Simulation summary

Pd12AgSn3 in P4/mmm by r²SCAN -> distance between the nearest palladium and tin atoms 2.77 Å, shortest Pd–Pd bond length 2.81 Å, distance between the nearest palladium and silver atoms 2.82 Å
FrCdCmTe3 in Cmcm by r²SCAN+rVV10 -> max. atomic-sphere spin moment ms 6.84 Bohr magnetons, energy of the lowest competing magnetic order relative to the lowest altermagnetic order -3.5 meV per magnetic atom